Calculated properties

According to r2SCAN, Y2Ni2CGe2 [C2/m, monoclinic] has a ΔHf of -0.67 eV atom⁻¹. According to GLLB-SC, Sc2S2Te [Immm, orthorhombic] (under biaxial strain of +1.5% in the (001) plane) has an effective mass of electrons of 0.68 m0. According to PBEsol, InB3SbAs3 [P1, triclinic] has a GH of 59.15 GPa, an isotropic Young's modulus in the Voigt–Reuss–Hill (VRH) scheme of 146.7 GPa, a Poisson's ratio (Hill) of 0.240, a Vickers hardness predicted by an empirical model of 8.932 GPa, a longitudinal sound velocity vl (polycrystalline) of 5.479 km/s and an aggregate shear-wave velocity VS of 3.205 km/s. According to r2SCAN, La4Ti3O12 [R-3, rhombohedral] ((0001) biaxial strain, ε∥ = +1.6%, ε⊥ = 0) has an effective mass of electrons of 2.12 m0. According to r2SCAN, Ta2Ru2SiGe [Pm, monoclinic] has a ΔHf of -0.24 eV atom⁻¹. According to r2SCAN+D3(BJ), n-butane (C4H10) (under biaxial strain of -1.2% in the (001) plane) has an E_strained − E_unstrained of 0.146 meV/atom and an avg. in-plane stress (+ = tension) of -0.276 GPa. According to r2SCAN, W4PdGaS8 [F-43m, cubic] has a calculated density of 7.596 g cm⁻³, an average nearest-neighbor distance ⟨dNN⟩ of 2.286 Å, an a-axis length of 10.07 Å and a ⟨d⟩ from the Pd site to its 4 NNs of 2.191 Å. According to LDA, NiAgIn2 [P2_1/m, monoclinic] (with the lattice vectors of NiAgSn2) has a theoretical band gap Eg of 0.00 eV. According to N12, V2ZrCo3 [P4/mmm, tetragonal] (remark: doubtful: it includes the strain energy of another functional's geometry) has a ΔHf of -0.16 eV atom⁻¹. At the PBEsol level, PdAuIn [I4mm, tetragonal] (uniaxially strained by -2.25% along [001], zero transverse strain) shows a density of states within about 0.2 eV of the Fermi energy of 0.345 states/eV per atom, a mean Fermi speed of 10.63 10⁵ m/s, an E_strained − E_unstrained of 5.009 meV/atom and a uniaxial stress (tension positive) of -4.517 GPa. At the EAM (force field) level, Ag2CoAl3 [P3m1] (remark: doubtful: it relaxed to a cell whose proportions differ from the given one's by over 8%) shows a lowest optical phonon frequency at Γ (imaginary shown as negative) of 36.86 1/cm. At the r2SCAN level, Ti5ZnTl2 [I4/mmm, tetragonal] shows a density of states within about 0.2 eV of the Fermi energy of 1.002 states/eV per atom. At the r2SCAN level, Hg2Cd3S4Se [I-4m2, tetragonal] shows an average volume per atom of 26.4 Å³/atom. According to PET-OMAD-S (machine-learned potential), SrCuPb [P63/mmc] (remark: doubtful: it relaxed to a cell whose proportions differ from the given one's by over 8%) has a K0 of 35 GPa. At the SevenNet-0 (machine-learned potential) level, CdGa4P4Se [Cm, monoclinic] (remark: without LO-TO splitting) shows a highest-frequency Γ mode without LO–TO splitting of 326 1/cm. According to PBEsol, VRu7 [Fm-3m] has a longitudinal sound velocity vl (polycrystalline) of 6.900 km/s, an aggregate shear-wave velocity VS of 3.884 km/s and a Debye characteristic temperature from elastic data of 542.6 K. According to r2SCAN+D3(BJ), LaGeTe3 [P-31m, trigonal] (with the lattice vectors of LaSiTe3) has a theoretical lowest direct bandgap of 1.158 eV. At the HSE06 level, VSTe [I2_12_12_1, orthorhombic] shows a theoretical band gap Eg of 0.00 eV. At the PBEsol level, bismuth antimonate [I4_1/amd, tetragonal] (with the lattice vectors of BiVO4) shows an elastic tensor component C44 of 21.29 GPa. According to r2SCAN+SOC, PtAg2Sn4 [C2/m] has a ΔHf of -0.12 eV atom⁻¹. According to PBEsol, Fe4Co3 [I4/mmm, tetragonal] (at 8 GPa) has a volumetric strain of -3.379 %. At the rVV10 level, C2H6Zn [P2_1/c, monoclinic] (remark: doubtful) shows a harmonic mean of the directional hole effective masses of 2.626 m0. According to HSE06, Ag3SiTe4 [I-42m, tetragonal] (with the lattice vectors of Cu3SiTe4) has a density of states within about 0.2 eV of the Fermi energy of 0.442 states/eV per atom. According to PBEsol+SOC, Zn3PrBi2 [P-3m1] (on the lattice of Li3PrBi2) has a density of states within about 0.2 eV of the Fermi energy of 1.410 states/eV per atom, a maximum atom-resolved spin moment of 1.998 Bohr magnetons and a maximum absolute site-resolved orbital moment m_orb of 1.564 Bohr magnetons.